Calculated properties

NdSe2 [P21/c], (100) surface / r2SCAN / r2SCAN molecular adsorption energy of CH4: -0.11 eV
LaAs5 [P21/m], (100) surface / r2SCAN / r2SCAN molecular adsorption energy of CH4: -0.20 eV
MgPd4Ag [Cmmm], (131)-oriented surface / r2SCAN / r2SCAN molecular adsorption energy of CH4: -0.10 eV
chalcopyrite-type ZnSnSb2, (110)-oriented surface / r2SCAN / r2SCAN molecular adsorption energy of CH4: -0.07 eV
Sm3Cu2Ga3 [Cmcm], (010)-oriented surface / r2SCAN / r2SCAN molecular adsorption energy of CH4: -0.19 eV
Li3V6O16 [Pm], (10-1) surface / r2SCAN / r2SCAN molecular adsorption energy of CH4: -0.21 eV
Mn2AlSi [I4/mmm], (112)-oriented surface / r2SCAN / r2SCAN molecular adsorption energy of CH4: -0.05 eV
CdGa4Sb4Se [R3m], (11-20) surface / r2SCAN / r2SCAN molecular adsorption energy of CH4: -0.09 eV
β′-Mg9Si5, (11-23)-oriented surface / r2SCAN / r2SCAN molecular adsorption energy of CH4: -0.07 eV
LaHgGa [P63mc], (10-12)-oriented surface / r2SCAN / r2SCAN molecular adsorption energy of CH4: -0.23 eV
Mn3Pd7 [C2/m], (510)-oriented surface / r2SCAN / r2SCAN molecular adsorption energy of CH4: -0.11 eV
Sc6FeSb2 [P-62m], (10-10) surface / r2SCAN / r2SCAN molecular adsorption energy of CH4: -0.17 eV
Y2Zn16In [R3m], (0001)-oriented surface / r2SCAN / r2SCAN molecular adsorption energy of CH4: -0.20 eV
CsCl-type YIr, (110)-oriented surface / r2SCAN / r2SCAN molecular adsorption energy of CH4: -0.16 eV
B-Nb2O5 [C2/c], (111)-oriented surface / r2SCAN / r2SCAN molecular adsorption energy of CH4: -0.15 eV
olivine-type Ca2GeS4, (100)-oriented surface / r2SCAN / r2SCAN molecular adsorption energy of CH4: -0.22 eV
Ta5Ni [C2/m], (001)-oriented surface / r2SCAN / r2SCAN molecular adsorption energy of CH4: -0.16 eV
NiRh2S4 [Fd-3m], (100)-oriented surface / r2SCAN / r2SCAN molecular adsorption energy of CH4: -0.10 eV
SrCaGe [Pnma], (001)-oriented surface / r2SCAN / r2SCAN molecular adsorption energy of CH4: -0.13 eV
MgCdSn2As4 [I-4], (100) surface / r2SCAN / r2SCAN molecular adsorption energy of CH4: -0.13 eV
Y5AuTe4 [I4/m], (001) surface / r2SCAN / r2SCAN molecular adsorption energy of CH4: -0.17 eV
ordered In0.875Al0.125Sb [F-43m], (110)-oriented surface / r2SCAN / r2SCAN molecular adsorption energy of CH4: -0.09 eV
PrAgGa2 [R-3m], (01-12)-oriented surface / r2SCAN / r2SCAN molecular adsorption energy of CH4: -0.27 eV
KCuSn3 [I4mm], (103) surface / r2SCAN / r2SCAN molecular adsorption energy of CH4: -0.14 eV
Cu2CdSiSe3S [Cm], (010) surface / r2SCAN / r2SCAN molecular adsorption energy of CH4: -0.14 eV
Ba2Mg12Zn7 [P-6], (12-31)-oriented surface / r2SCAN / r2SCAN molecular adsorption energy of CH4: -0.16 eV
Pd5AuBi2 [Pmma], (001)-oriented surface / r2SCAN / r2SCAN molecular adsorption energy of CH4: -0.10 eV
SrCu4In2 [I4/mcm], (100)-oriented surface / r2SCAN / r2SCAN molecular adsorption energy of CH4: -0.18 eV
Er2RuZn3 [R-3m], (10-11)-oriented surface / r2SCAN / r2SCAN molecular adsorption energy of CH4: -0.24 eV
Sc2AuZn16 [R3m], (0001)-oriented surface / r2SCAN / r2SCAN molecular adsorption energy of CH4: -0.11 eV
CaRhIn4 [Pmma], (211)-oriented surface / r2SCAN / r2SCAN molecular adsorption energy of CH4: -0.20 eV
Li4Ho3Sn4 [Immm], (011)-oriented surface / r2SCAN / r2SCAN molecular adsorption energy of CH4: -0.27 eV